Computed values

At the r2SCAN on HSE06 geometries level, Co substituting for Zr in monoclinic ZrO$_{2}$ (charge -1, spin 2, about C1 symmetry, nucleus: O with 3 Zr at 2.12 to 2.25 Å and 1 Co at 2.30 Å, 2.3 Å from the atom with the most spin) (remark: in a test radical the isotropic part was over 25% off the all-electron value) shows an isotropic ¹⁷O hyperfine coupling a of -8.60 MHz and an axial ¹⁷O hyperfine coupling b (A∥ = a + 2b) of -2.76 MHz.

According to hybrid DFT (HSE06), a complex of Mg substituting for Ti and a H interstitial in rutile TiO$_{2}$ (charge 0, spin 1/2, about C1 symmetry, nucleus: O with 3 Ti at 1.92 to 2.01 Å, 2.69 Å from the atom with the most spin) (remark: this charge is never the stable one) has an isotropic ¹⁷O hyperfine coupling a of -3.87 MHz, an axial ¹⁷O hyperfine coupling b (A∥ = a + 2b) of -4.13 MHz, a quadrupole coupling eQVzz/h of ¹⁷O of 1.70 MHz, a field-gradient asymmetry η of 0.79, a net spin on the atom (in its Voronoi cell) of 0.022 electrons and a net s spin on the atom (in its PAW sphere) of 0.001 electrons.

According to PBEsol on HSE06 geometries, F on O's site next to La on Hf's site in HfO2 in Pca21 (charge +1, spin 1/2, on the O site with 3 Hf at a mean 2.10 Å, about C1 symmetry, nucleus: O with 1 O at 2.07 Å and 4 Hf at 2.19 to 2.33 Å, 2.07 Å from the atom with the most spin) (remark: a lower, rearranged state exists; the electron may be partly the host's own) has an isotropic ¹⁷O hyperfine coupling a of -47.4 MHz, an axial ¹⁷O hyperfine coupling b (A∥ = a + 2b) of -56.4 MHz, a quadrupole coupling eQVzz/h of ¹⁷O of -5.20 MHz and a net spin on the atom (in its Voronoi cell) of 0.354 electrons.

According to hybrid DFT (HSE06), a complex of N substituting for O and N substituting for O in quartz-type GeO$_{2}$ (charge +1, spin 1/2, about C1 symmetry, nucleus: O with 2 Ge at 1.72 to 1.75 Å, 3.66 Å from the atom with the most spin) has an isotropic ¹⁷O hyperfine coupling a of -4.16 MHz, an axial ¹⁷O hyperfine coupling b (A∥ = a + 2b) of -1.67 MHz, a quadrupole coupling eQVzz/h of ¹⁷O of -7.78 MHz, a field-gradient asymmetry η of 0.52, a net spin on the atom (in its Voronoi cell) of 0.009 electrons and a net s spin on the atom (in its PAW sphere) of 0.001 electrons.

At the DD-PBE0 on HSE06 geometries level, Tc substituting for Si in α-quartz SiO$_{2}$ in #154 (charge -1, spin 2, about C2 symmetry, nucleus: O with 2 Si at 1.60 to 1.62 Å, 3.54 Å from the atom with the most spin, mean of 2 alike) shows an isotropic ¹⁷O hyperfine coupling a of -0.27 MHz, an axial ¹⁷O hyperfine coupling b (A∥ = a + 2b) of -0.23 MHz, a quadrupole coupling eQVzz/h of ¹⁷O of -5.80 MHz and a net spin on the atom (in its Voronoi cell) of 0.003 electrons.

At the PBEsol on HSE06 geometries level, a complex of N substituting for O and a vacancy on the In sublattice in InGaZnO$_{4}$ in #10 (Ga and Zn ordered in rows, charge +1, spin 1/2, on the In site with 6 O at a mean 2.19 Å and the O site with 1 Ga and 3 In at a mean 2.15 Å, about C1 symmetry, nucleus: O with 1 N at 1.37 Å and 2 In at 2.21 to 2.26 Å, 1.37 Å from the atom with the most spin) shows an isotropic ¹⁷O hyperfine coupling a of -11.9 MHz, an axial ¹⁷O hyperfine coupling b (A∥ = a + 2b) of -24.8 MHz, a quadrupole coupling eQVzz/h of ¹⁷O of -9.89 MHz and a net spin on the atom (in its Voronoi cell) of 0.144 electrons.

At the DD-PBE0 on HSE06 geometries level, a complex of F substituting for O and a vacancy on the Mg sublattice in periclase (MgO) (charge +2, spin 3/2, about C2v symmetry, nucleus: O with 6 Mg at 2.04 to 2.14 Å, 2.95 Å from the atom with the most spin, mean of 2 alike) (remark: HSE06, which gave the structure, may spread the hole too far) shows an isotropic ¹⁷O hyperfine coupling a of -0.70 MHz, an axial ¹⁷O hyperfine coupling b (A∥ = a + 2b) of -1.48 MHz, a quadrupole coupling eQVzz/h of ¹⁷O of -0.65 MHz and a net spin on the atom (in its Voronoi cell) of 0.023 electrons.

At the DD-PBE0 on HSE06 geometries level, a complex of Si substituting for Y and Zr substituting for Y in cubic Y$_{2}$O$_{3}$ in #206 (charge +1, spin 1/2, on the Y site with 6 O at a mean 2.28 Å and the Y site with 6 O at a mean 2.28 Å, about C1 symmetry, nucleus: O with 1 Si at 1.66 Å, 2 Y at 2.49 to 2.66 Å and 1 Zr at 2.76 Å, 2.76 Å from the atom with the most spin) (remark: this charge is never the stable one) shows an isotropic ¹⁷O hyperfine coupling a of -39.8 MHz, an axial ¹⁷O hyperfine coupling b (A∥ = a + 2b) of -2.31 MHz, a quadrupole coupling eQVzz/h of ¹⁷O of -4.11 MHz and a net spin on the atom (in its Voronoi cell) of 0.060 electrons.

According to DD-PBE0 on HSE06 geometries, Ru on Zn's site in wurtzite ZnO in P63mc (charge 0, spin 2, about Cs symmetry, nucleus: O with 4 Zn at 1.96 to 1.98 Å, 5.0 Å from the atom with the most spin, mean of 4 alike) has an isotropic ¹⁷O hyperfine coupling a of -0.81 MHz, an axial ¹⁷O hyperfine coupling b (A∥ = a + 2b) of -0.16 MHz and a net spin on the atom (in its Voronoi cell) of 0.003 electrons.

According to r2SCAN on HSE06 geometries, Ru substituting for Al in alpha-Al$_{2}$O$_{3}$ in #167 (charge -2, spin 1/2, about C1 symmetry, nucleus: O with 3 Al at 1.77 to 1.90 Å and 1 Ru at 2.10 Å, 2.1 Å from the atom with the most spin) (remark: this charge is never the stable one; in a test radical the isotropic part was over 25% off the all-electron value) has an isotropic ¹⁷O hyperfine coupling a of -3.36 MHz and an axial ¹⁷O hyperfine coupling b (A∥ = a + 2b) of -1.01 MHz.

At the PBEsol on HSE06 geometries level, Y on Hf's site in HfZrO4 in Pc (polar orthorhombic phase, Hf and Zr in alternate (001) planes, charge +1, spin 1, about C1 symmetry, nucleus: O with 2 Hf at 2.06 to 2.12 Å and 1 Zr at 2.19 Å, 2.72 Å from the atom with the most spin) (remark: a lower, rearranged state exists; the defect's images may have set the spin's place) shows an isotropic ¹⁷O hyperfine coupling a of -2.15 MHz, an axial ¹⁷O hyperfine coupling b (A∥ = a + 2b) of -5.19 MHz, a quadrupole coupling eQVzz/h of ¹⁷O of 0.80 MHz and a net spin on the atom (in its Voronoi cell) of 0.067 electrons.

According to DD-PBE0 on HSE06 geometries, Co substituting for La in hexagonal La$_{2}$O$_{3}$ in #164 (charge +3, spin 5/2, about Cs symmetry, nucleus: O with 1 Co at 1.83 Å and 3 La at 2.40 to 2.44 Å, 1.83 Å from the atom with the most spin) (remark: a lower, rearranged state exists) has an isotropic ¹⁷O hyperfine coupling a of -13.3 MHz, an axial ¹⁷O hyperfine coupling b (A∥ = a + 2b) of -4.92 MHz, a quadrupole coupling eQVzz/h of ¹⁷O of -3.50 MHz and a net spin on the atom (in its Voronoi cell) of 0.340 electrons.

At the hybrid DFT (HSE06) level, a complex of N substituting for O and Sb substituting for Sn in tetragonal rutile SnO$_{2}$ (charge +1, spin 1/2, about Cs symmetry, nucleus: O with 3 Sn at 2.06 to 2.08 Å, 2.94 Å from the atom with the most spin, mean of 2 alike) shows an isotropic ¹⁷O hyperfine coupling a of -1.78 MHz, an axial ¹⁷O hyperfine coupling b (A∥ = a + 2b) of -2.42 MHz, a quadrupole coupling eQVzz/h of ¹⁷O of 6.58 MHz, a field-gradient asymmetry η of 0.14, a net spin on the atom (in its Voronoi cell) of 0.012 electrons and a net p spin on the atom (in its PAW sphere) of 0.009 electrons.

At the r2SCAN on HSE06 geometries level, Mo substituting for Ga in monoclinic Ga$_{2}$O$_{3}$ (charge +1, spin 1, on the Ga site with 6 O at a mean 2.00 Å, about C1 symmetry, nucleus: O with 2 Ga at 1.84 to 1.96 Å and 1 Mo at 2.03 Å, 2.03 Å from the atom with the most spin) (remark: in a test radical the isotropic part was over 25% off the all-electron value) shows an isotropic ¹⁷O hyperfine coupling a of -7.17 MHz and an axial ¹⁷O hyperfine coupling b (A∥ = a + 2b) of -3.71 MHz.

According to PBEsol on HSE06 geometries, vanadium substituting for Ti in tetragonal SrTiO$_{3}$ (charge 0, spin 1/2, about C1 symmetry, nucleus: O with 1 Ti at 1.89 Å, 1 V at 2.02 Å and 2 Sr at 2.69 to 2.70 Å, 2.02 Å from the atom with the most spin) (remark: some of the distortion may be the host's own) has an isotropic ¹⁷O hyperfine coupling a of 0.92 MHz, an axial ¹⁷O hyperfine coupling b (A∥ = a + 2b) of -0.44 MHz, a quadrupole coupling eQVzz/h of ¹⁷O of -0.97 MHz and a net spin on the atom (in its Voronoi cell) of -0.008 electrons.

At the DD-PBE0 on HSE06 geometries level, a complex of F substituting for O and Y substituting for Hf in hafnon (HfSiO$_{4}$) (charge +1, spin 1/2, about Cs symmetry, nucleus: O with 1 Si at 1.60 Å and 2 Hf at 2.14 to 2.30 Å, 2.66 Å from the atom with the most spin, mean of 2 alike) shows an isotropic ¹⁷O hyperfine coupling a of -3.31 MHz, an axial ¹⁷O hyperfine coupling b (A∥ = a + 2b) of -9.89 MHz and a net spin on the atom (in its Voronoi cell) of 0.054 electrons.